Simulation summary

| Formula | Space group | Case | Functional | Remark | Result |
|---|---|---|---|---|---|
| tetragonal ordered FeS<sub>0.25</sub>Te<sub>0.75</sub> | I4mm | P = 6 GPa | r2SCAN+rVV10 | - | density of states within about 0.2 eV of the Fermi energy 0.523 states/eV per atom; DOS spin polarization near E<sub>F</sub> 20.77 %; maximum local spin moment 2.286 μB |
| CdGeSe<sub>3</sub> | - | 2D form | PBEsol | - | density of states within about 0.2 eV of the Fermi energy 0.433 states/eV per atom |
| rhombohedral Ge<sub>2</sub>C<sub>3</sub> | R3m | with the lattice vectors of Si<sub>2</sub>C<sub>3</sub> | vdW-DF | doubtful: the k-mesh, or the interpolation on it, may be too coarse | density of states within about 0.2 eV of the Fermi energy 0.167 states/eV per atom |
| cubic NbW | Pm-3m | P = 12 GPa | r2SCAN+SOC | doubtful: the k-mesh, or the interpolation on it, may be too coarse | density of states within about 0.2 eV of the Fermi energy 0.522 states/eV per atom |
| cubic LaIn<sub>3</sub> | Pm-3m | - | PBE | doubtful | density of states within about 0.2 eV of the Fermi energy 0.565 states/eV per atom; Fermi velocity averaged over the Fermi surface 4.818 10⁵ m/s |
| hexagonal YPt<sub>5</sub> | P6/mmm | - | PBEsol | - | density of states within about 0.2 eV of the Fermi energy 0.682 states/eV per atom |
| β-LiAl | Fd-3m | at 2.5 GPa | LDA | - | density of states within about 0.2 eV of the Fermi energy 0.165 states/eV per atom; Fermi velocity averaged over the Fermi surface 5.332 10⁵ m/s |
| Zr4H5 | P-42m | - | TPSS | - | density of states within about 0.2 eV of the Fermi energy 0.474 states/eV per atom |
| rhombohedral Zr<sub>5</sub>Al<sub>2</sub>C<sub>3</sub> | R-3m | (0001) plane strained biaxially by -4.5%, remaining dimensions unchanged | vdW-DF-cx | - | density of states within about 0.2 eV of the Fermi energy 0.379 states/eV per atom |
| NbGeSb | P4/nmm | - | PBEsol | - | density of states within about 0.2 eV of the Fermi energy 0.265 states/eV per atom |
| cubic SrSnNbTiO<sub>6</sub> | F-43m | - | r2SCAN | - | density of states within about 0.2 eV of the Fermi energy 0.260 states/eV per atom |
| orthorhombic Cd<sub>3</sub>AsBi | Cmme | - | LAK | - | density of states within about 0.2 eV of the Fermi energy 0.296 states/eV per atom |